Calculated properties

Compound	System	Method	Remark	E_bind of Cl (isolated-atom reference, positive = stable against loss of the atom), same charge +1 with and without the atom [eV]	E_bind of Cl (isolated-atom reference, positive = stable against loss of the atom), same charge 0 with and without the atom [eV]	Binding energy (positive if bound) relative to a free Cl atom (Fermi level at the VBM of β-Ga2O3) [eV]	Binding energy (positive if bound) relative to a free Cl atom (Fermi level at mid-gap of β-Ga2O3) [eV]	Binding energy (positive if bound) relative to a free Cl atom (Fermi level at the CBM of β-Ga2O3) [eV]
oxygen-vacancy–chlorine complex near the interface of a-SiO2-capped β-Ga2O3(-201)	1.0 Å into β-Ga2O3 from interface 1	HISS	one site in one model; not checked against measurements	4.27	2.40	0.98	3.65	2.47